First-principles data

crystal; space group; theory; density of states within about 0.4 eV of the Fermi level [states/eV per atom]
Ag5 Ca2 Zn5; Pmmm; DFT (LDA); 0.429